According to DFT (LDA), rutile-structured TiO₂ with Ti-site Zr substitution (1 in 16 f.u.) (stress-free, space group Fmmm, the ideal rutile cell's axes a ≤ b, single domain at 0 K and fixed strain) (remark: the same calculation in r2SCAN+rVV10 missed its lab check; functionals disagree on whether it's polar; undoped rutile TiO2 comes out much too soft) has a permittivity between fields of ±1 MV/cm (along b) of 197, a polarization induced by 1 MV/cm (along b) of 17.35 μC/cm² and an energy density stored at 1 MV/cm (along b) of 7.47 J/cm³.
According to DFT-PBEsol, the 8-formula-unit anatase TiO₂ cell containing 2 Sc_Ti and 2 F_O (minimum-energy configuration among those examined, no residual stress, sp. gr. C2/m, anatase parent-cell axes (a ≤ b), monodomain at constant strain and 0 K) (remark: the same calculation in r2SCAN+rVV10 missed its lab check) has a permittivity between fields of ±1 MV/cm (along b) of 43.3, a polarization induced by 1 MV/cm (along b) of 3.75 μC/cm² and an energy density stored at 1 MV/cm (along b) of 1.86 J/cm³.
At the r2SCAN+rVV10 with PBEsol's Born charges and ε∞ level, a superlattice of alternating (001) layers of perovskite SrTiO₃ and BaTiO₃ (2 and 2 cation planes in turn, stress-free, space group Cm, pseudocubic axes a ≤ b, single domain at 0 K and fixed strain) (remark: this method missed its lab check; seems to include a switch that may be irreversible; the cell is polar, so this may be a frozen ferroelectric's response; omits the quantum motion that keeps real SrTiO3 non-polar) shows a permittivity between fields of ±1 MV/cm (normal to the layers) of 287, a polarization induced by 1 MV/cm (normal to the layers, in the stiffer sense) of 5.12 μC/cm², an energy density stored at 1 MV/cm (normal to the layers, in the stiffer sense) of 2.40 J/cm³, a polarization induced by 1 MV/cm (normal to the layers, in the softer sense) of 45.57 μC/cm² and an energy density stored at 1 MV/cm (normal to the layers, in the softer sense) of 4.74 J/cm³.
According to r2SCAN+rVV10 with PBEsol's Born charges and ε∞, a perovskite cell of 8 BaTiO₃ units with 3 of its barium atoms replaced by calcium (one quasi-random cell, stress-free, space group Pmm2, pseudocubic axes a ≤ b ≤ c, single domain at 0 K and fixed strain) (remark: this method missed its lab check; the perovskite cell's tilts and polarity may come from its cation order; the cell is polar, so this may be a frozen ferroelectric's response) has a permittivity between fields of ±1 MV/cm (along a) of 144, a polarization induced by 1 MV/cm (along a) of 12.65 μC/cm² and an energy density stored at 1 MV/cm (along a) of 5.44 J/cm³.
At the DFT-PBEsol level, perovskite-phase LaScO₃ (single-domain P1̄ film, (110) orientation, biaxial strain of 0%, a ≤ b in pseudocubic notation, fixed cell at 0 K) (remark: not checked against measurements) shows a permittivity between fields of ±1 MV/cm (normal to the film) of 32.4, a polarization induced by 1 MV/cm (normal to the film) of 2.78 μC/cm² and an energy density stored at 1 MV/cm (normal to the film) of 1.40 J/cm³.
According to r2SCAN+rVV10 with PBEsol's Born charges and ε∞, Ruddlesden-Popper Sr3Ti2O7 with 2 Ba for Sr in 2 formula units (lowest arrangement found, stress-free, space group I4/mmm, the ideal Ruddlesden-Popper cell's axes a ≤ b, single domain at 0 K and fixed strain) (remark: this method missed its lab check) has a permittivity between fields of ±1 MV/cm (along b) of 144, a polarization induced by 1 MV/cm (along b) of 12.67 μC/cm² and an energy density stored at 1 MV/cm (along b) of 4.69 J/cm³.
At the r2SCAN+rVV10 with PBEsol's Born charges and ε∞ level, anatase TiO2 with 2 Te for Ti in 8 formula units (one quasi-random cell, stress-free, space group P-1, the ideal anatase cell's axes a ≤ b, single domain at 0 K and fixed strain) (remark: this method missed its lab check) shows a permittivity between fields of ±1 MV/cm (along c) of 49.1, a polarization induced by 1 MV/cm (along c) of 4.26 μC/cm² and an energy density stored at 1 MV/cm (along c) of 2.12 J/cm³.
At the DFT (LDA) level, rutile-structured TiO₂ with Ti-site Ge substitution (1 in 8 f.u.) ((110) film coherently strained to IrO₂, space group Cm, ideal rutile axes with a ≤ b, single domain, constant strain, T = 0 K) (remark: the same calculation in r2SCAN+rVV10 missed its lab check; for one orientation of the dopants; seems to include a switch that may be irreversible; the cell is polar, so this may be a frozen ferroelectric's response; undoped rutile TiO2 comes out much too soft) shows a permittivity between fields of ±1 MV/cm (normal to the film) of 172, a polarization induced by 1 MV/cm (normal to the film, in the stiffer sense) of 8.70 μC/cm² and an energy density stored at 1 MV/cm (normal to the film, in the stiffer sense) of 4.24 J/cm³.
According to r2SCAN+rVV10 with PBEsol's Born charges and ε∞, anatase TiO₂:Al (4 Al replacing Ti, 2 O vacancies, 12-formula-unit cell) (minimum-energy configuration among those examined, no residual stress, sp. gr. C2/c, anatase parent-cell axes (a ≤ b), monodomain at constant strain and 0 K) (remark: this method missed its lab check) has a permittivity between fields of ±1 MV/cm (along b) of 16.9, a polarization induced by 1 MV/cm (along b) of 1.40 μC/cm² and an energy density stored at 1 MV/cm (along b) of 0.71 J/cm³.
At the DFT (LDA) level, SrTiO₃ perovskite (2 Nb_Ti + 1 Sr vacancy per 8 f.u.) (most favorable arrangement found, cell and ions relaxed, space group P2, pseudo-cubic axes with a ≤ b ≤ c, monodomain fixed-strain response at 0 K) (remark: the same calculation in r2SCAN+rVV10 missed its lab check; the cell is polar, so this may be a frozen ferroelectric's response; omits the quantum motion that keeps real SrTiO3 non-polar) shows a permittivity between fields of ±1 MV/cm (along b) of 172, a polarization induced by 1 MV/cm (along b) of 15.10 μC/cm² and an energy density stored at 1 MV/cm (along b) of 6.51 J/cm³.
At the DFT-PBEsol level, a rutile TiO₂ supercell (16 formula units) with 1 Be substituting for Ti and 2 F for O (most stable configuration found, fully relaxed cell, P1 symmetry, parent rutile axes a ≤ b, monodomain response at 0 K and fixed strain) (remark: the same calculation in r2SCAN+rVV10 missed its lab check; the rutile cell is partly reconstructed; the rutile cell can't hold a distortion that may lower it; undoped rutile TiO2 comes out much too soft) shows a permittivity between fields of ±1 MV/cm (along c) of 180, a polarization induced by 1 MV/cm (along c, in the stiffer sense) of 15.60 μC/cm², an energy density stored at 1 MV/cm (along c, in the stiffer sense) of 7.51 J/cm³, a polarization induced by 1 MV/cm (along c, in the softer sense) of 16.01 μC/cm² and an energy density stored at 1 MV/cm (along c, in the softer sense) of 7.54 J/cm³.
According to r2SCAN+rVV10 with PBEsol's Born charges and ε∞, RP-structured Ca₂HfO₄ ((001) film at 0% biaxial strain, space group Pbca, the ideal Ruddlesden-Popper cell's axes a ≤ b, single domain at 0 K and fixed strain) (remark: not checked against measurements) has a permittivity between fields of ±1 MV/cm (normal to the film) of 13.5, a polarization induced by 1 MV/cm (normal to the film) of 1.11 μC/cm² and an energy density stored at 1 MV/cm (normal to the film) of 0.55 J/cm³.